Calculations on tetragonal Ba4H4ICl3 (P4mm) with r2SCAN+rVV10 yield an electrons per atom (filled shells, Ba 5p) of 6.0, a band centre from the valence band top (filled shells, Ba 5p) of -11.42 eV, an electrons per atom (filled shells, H 1s) of 1.7, a band centre from the valence band top (filled shells, H 1s) of -0.59 eV, an electrons per atom (filled shells, I 5p) of 5.7 and a band centre from the valence band top (filled shells, I 5p) of -1.68 eV.
Calculations on ScTiZnAl (I-4m2) with r²SCAN yield a field gradient Vzz (Al) of -2.18 ×10²¹ V/m², a field gradient's asymmetry (Al) of 0.05, a quadrupole coupling size (Al) of 7.74 MHz and a highest NQR line (Al) of 2.32 MHz.
Calculations on monoclinic Ni5Pt4Cu (C2/m) with r²SCAN yield a states at the Fermi level of 0.89 per eV per atom.
Calculations on monoclinic Sn3S2Br2 (C2/m) with HSE yield a theoretical least direct gap of 1.72 eV, a theoretical band gap with spin-orbit coupling of 1.31 eV and a theoretical least direct gap with spin-orbit coupling of 1.66 eV.
Calculations on orthorhombic Zr3Ni4Ge2Si2 (Immm) with r²SCAN yield a states at the Fermi level of 0.19 per eV per atom.
With HSE, we obtain for rhombohedral Cu3InCr8S16 (R3m) a theoretical band gap of 0.00 eV.
With r²SCAN, we obtain for hexagonal LaYPt4In2 (P-6m2) a plasma frequency of 4.50 eV, a rms Fermi velocity of 5.66 ×10⁵ m/s, a resistivity times mean free path of 15.3 ×10⁻¹⁶ Ω m², a lowest plasma frequency of 3.61 eV, a highest plasma frequency of 4.88 eV and a resistivity times mean free path along best axis of 13.2 ×10⁻¹⁶ Ω m².
Calculations on rhombohedral Cu2Sn3 (R-3c) with r²SCAN yield a states at Fermi level with spin-orbit coupling of 0.39 per eV per atom.
With r²SCAN, we obtain for tetragonal CaRh2GeSi (P4/nmm) a colour CIELAB (L*) of 80, a colour CIELAB (a*) of 3, a colour CIELAB (b*) of 10 and a colour CIELAB (C*) of 11.
Calculations on rhombohedral MgCu9In2 (R-3m) with r²SCAN yield a states at the Fermi level of 0.37 per eV per atom.
With r2SCAN+rVV10, we obtain for K3AuO (Pm-3m) a mean Bader basin volume (K) of 22.1 Å³, a mean Bader basin volume (Au) of 51.8 Å³ and a mean Bader basin volume (O) of 20.7 Å³.
With r2SCAN+U, we obtain for Ni2MnIrO8 (Cmmm) a states at the Fermi level of 0.33 per eV per atom.